First-principles data

gas-phase dissociative ionization e⁻ + B(iPr)Cl2 → B(iPr)Cl⁺ + Cl + 2 e⁻ by PBE0-D3(BJ)//ωB97X-D3(BJ) (remark: not checked against measurements) -> thermochemical threshold energy at 0 K 11.68 eV